formula; space group; case; functional; remark; result
SrCaHgP2; Cmc21; (110) surface, 12.3 Å film; r2SCAN+D4; -; ionization potential 3.2 eV
orthorhombic TiVO₄; Pmc2₁, no. 26; neutral missing titanium atom, 24-atom supercell, elemental reference states; HSE06; doubtful: it includes the strain energy of another functional's geometry; formation energy 11.8 eV
ZnIn4Ga5; P1; Tl substituting for Ga (site 2 of 5), 1 in 15; PBEsol; -; density of states within about 0.4 eV of the Fermi level 0.393 states/eV per atom
monoclinic AuSn₂; C2/c, no. 15; aluminum dopant on a tin site, on 1 of 16 sublattice sites; BLYP; -; density of states within about 0.4 eV of the Fermi level 0.436 states/eV per atom
tetragonal MgV₂O₄; I4₁/amd, no. 141; sodium dopant on a magnesium site, on 1 of 4 sublattice sites; r2SCAN; not the ground state; "density of states within about 0.4 eV of the Fermi level 0.452 states/eV per atom; spin polarisation near the Fermi level 99.70 %; net spin moment of the cell 15 μB; largest spin moment on one atom 1.538 μB"
rhombohedral NiMoF₆; R3̄, no. 148; neutral hydrogen interstitial, calculated in a cell of 32 atoms; r2SCAN; doubtful: the result may have an error that comes from the set-up or the analysis; largest spin moment on one atom 1.729 μB
RhPt; P4/nmm; neutral Rh-on-Pt antisite, 32-atom cell; r2SCAN; -; density of states within about 0.4 eV of the Fermi level 1.442 states/eV per atom
orthorhombic NiSbO₂; C222₁, no. 20; neutral nickel-on-antimony antisite defect, calculated in a cell of 32 atoms; r2SCAN; -; "mean outward shift of the defect site's first shell of neighbours 0.005 Å; largest shift of a host atom 0.149 Å"